Task: estimate the SevenNet-l3i5 (machine-learned potential) result for the (10-10) surface of CoCu (P-3m1) (6.4 Å film).
Answer: surface energy σ 1.92 J m⁻²